Calculated properties

With DFT (PBEsol), we obtain for CoNb3C4 (space group No. 221) (remark: doubtful: the cell and its end members may not have kept one structure) an energy of mixing from NbC and CoC in the Fm-3m structure of 114.5 meV/atom.

With HSE06 hybrid DFT, we obtain for Co3NbC4 (space group No. 221) (remark: doubtful: the cell and its end members may not have kept one structure) an energy of mixing from NbC and CoC in the Fm-3m structure of 75.93 meV/atom.